First-principles data

According to r2SCAN+rVV10, C18H22CoN4O16 [P-1] has an E(VB) − E(VB−1) in the spin channel of the valence-band maximum of 0.12 eV and an energy distance to the opposite-spin VBM of 0.73 eV. According to r2SCAN+U, V3O2F5 [Immm] has an E(VB) − E(VB−1) in the spin channel of the valence-band maximum of 0.00 eV. According to DFT-r2SCAN, AmOF [R-3m] has an E(VB) − E(VB−1) in the spin channel of the valence-band maximum of 0.00 eV. At the r2SCAN+rVV10 level, NpRbCl2F6 [Immm] shows an E(VB) − E(VB−1) in the spin channel of the valence-band maximum of 0.50 eV and an energy distance to the opposite-spin VBM of 1.49 eV. According to r2SCAN+U, TlCaUCl6 [P-31c] has an E(VB) − E(VB−1) in the spin channel of the valence-band maximum of 0.00 eV and an energy distance to the opposite-spin VBM of 2.44 eV. According to DFT-r2SCAN, MnK3O3Se [R3c] has an E(VB) − E(VB−1) in the spin channel of the valence-band maximum of 0.00 eV. According to r2SCAN+U, ZrMn3Ba4O12 [R-3m] has an E(VB) − E(VB−1) in the spin channel of the valence-band maximum of 0.02 eV. At the r2SCAN+U level, NpFeMgO6 [P-31c] shows an E(VB) − E(VB−1) in the spin channel of the valence-band maximum of 0.00 eV.